Cd5ZnSSe5 (Pm) by Stillinger-Weber (force field) => VRH shear modulus G 32.61 GPa, aggregate Young's modulus Y (VRH) 82.41 GPa, Hill-averaged Poisson ratio 0.264, longitudinal sound speed in the polycrystalline material 4.276 km/s, vt (polycrystal) 2.423 km/s, Debye temperature from elastic constants 269.9 K
K2TaSbO6 (Fm-3m) by PBEsol => VRH shear modulus G 123.3 GPa, aggregate Young's modulus Y (VRH) 301.8 GPa, C11 402.0 GPa, C12 72.31 GPa, C44 101.4 GPa
GaAlPSb (Pmm2) by PW91 => VRH shear modulus G 36.83 GPa, aggregate Young's modulus Y (VRH) 92.11 GPa
Cd5Hg2SeTe6 (Imm2) by Stillinger-Weber (force field) => VRH shear modulus G 19.25 GPa, aggregate Young's modulus Y (VRH) 50.38 GPa, Hill-averaged Poisson ratio 0.308, longitudinal sound speed in the polycrystalline material 3.267 km/s, vt (polycrystal) 1.720 km/s, Debye temperature from elastic constants 178.6 K
Y2O3 (P-4m2) by PBEsol => VRH shear modulus G 47.58 GPa, aggregate Young's modulus Y (VRH) 125.7 GPa, C11 196.8 GPa, C12 109.5 GPa, C13 57.80 GPa; vs observed: Y2O3 (Ia-3): shear modulus = 65.9 GPa (ceramic, dynamic elastic sphere resonance), Young's modulus = 175 GPa (298 K)
FeCoB (Ima2) by MACE-MPA-0 (machine-learned potential) => VRH shear modulus G 150.3 GPa, aggregate Young's modulus Y (VRH) 372.9 GPa, Hill-averaged Poisson ratio 0.240, longitudinal sound speed in the polycrystalline material 7.459 km/s, vt (polycrystal) 4.360 km/s, Debye temperature from elastic constants 697.4 K
antiperovskite Sr3SnO (Pm-3m) by optB86b-vdW => VRH shear modulus G 39.31 GPa, aggregate Young's modulus Y (VRH) 92.94 GPa, C11 98.45 GPa, C12 23.87 GPa, C44 40.72 GPa
GeSi3 (R3m) by SevenNet-0 (machine-learned potential) => VRH shear modulus G 39.56 GPa, aggregate Young's modulus Y (VRH) 102.3 GPa, C11 138.9 GPa, C12 57.26 GPa, C13 51.74 GPa, C33 140.8 GPa